Calculated properties

When a vacancy of N in β-Si3N4 in P63/m (on the N site with 3 Si neighbours at a mean 1.73 Å, net spin 1 μB at charge +2 and 0 μB at charge +1) is calculated with HISS (remark: one charge is never the lowest (negative U); this method missed its lab check), the transition level above valence band (+2/+1) is 0.69 eV and the transition level below conduction band (+2/+1) is 5.94 eV.
We ran HSE06 hybrid DFT on an As<sub>O</sub> center in monoclinic HfO<sub>2</sub> (O site type: 3 × Hf at mean 2.08 Å, spin polarization 0 μB at q = +5 and 1 μB at q = +4, metastable minimum used for q = +4) (remark: it has rearranged away from the named sites; one charge is never the lowest (negative U)) and found that its transition level above valence band (+5/+4) is 2.78 eV and its transition level below conduction band (+5/+4) is 2.94 eV.
When a Cd<sub>W</sub> center in 2H-WS<sub>2</sub> in P6<sub>3</sub>/mmc is calculated with HSE06 hybrid DFT, the transition level above valence band (0/-1) is 0.31 eV, the transition level below conduction band (0/-1) is 1.28 eV, the transition level above valence band (-1/-2) is 1.11 eV and the transition level below conduction band (-1/-2) is 0.48 eV.
We ran G₀W₀@r2SCAN + r2SCAN relaxation energies on Sc on C's site in 4H-SiC in P63mc (on the 2b site with 4 Si neighbours at a mean 1.88 Å) (remark: less sure for a partly filled d or f shell; the host's gap may be too narrow; not converged with the cell's size; not checked against measurements) and found that its transition level above valence band (+2/+1) is 1.14 eV.
We ran HSE06 hybrid DFT on a K<sub>Zr</sub> center in baddeleyite (ZrO<sub>2</sub>) (remark: the host's gap may be too narrow) and found that its transition level above valence band (0/-1) is 1.37 eV, its transition level below conduction band (0/-1) is 3.89 eV, its transition level above valence band (-1/-3) is 1.71 eV and its transition level below conduction band (-1/-3) is 3.56 eV.
When an Ir<sub>i</sub> center in α-GaN (total magnetic moment 0 μB for q = +1 and 1 μB for q = 0) is calculated with HISS (remark: this method missed its lab check), the transition level above valence band (+1/0) is 2.59 eV and the transition level below conduction band (+1/0) is 1.46 eV.
When a nearest-neighbor Va<sub>In</sub>–Va<sub>O</sub> pair in InGaZnO<sub>4</sub> in P2/m (ordered-cation model, In site coordinated by 6 O at 2.19 Å on average and O site by 3 In and 1 Zn at 2.12 Å on average, total magnetization 2 μB (q = +1) and 1 μB (q = 0)) is calculated with HISS (remark: one charge is never the lowest (negative U); this method missed its lab check), the transition level above valence band (+1/0) is 1.00 eV and the transition level below conduction band (+1/0) is 3.04 eV.
When a Li<sub>i</sub> center in diamond cubic Si is calculated with DD-RSH-CAM + a hydrogenic model with r2SCAN's band mass (remark: a lower state may be missing; this method missed its lab check), the transition level above valence band (+1/0) is 1.06 eV and the transition level below conduction band (+1/0) is 0.03 eV. When Si (Fd-3m) is measured, the defect level below the conduction band is 0.034 eV (for Li, donor, interstitial).
We ran HSE06 hybrid DFT on (OH)_S defect in isolated 1L 1T-SnS<sub>2</sub> (remark: a shallow level, mostly set by the cell's size; depends on the cell's size; such values missed their lab check) and found that its transition level above valence band (+1/0) is 2.09 eV, its transition level below conduction band (+1/0) is 0.43 eV and its transition level relative to the vacuum level (+1/0) is -5.35 eV.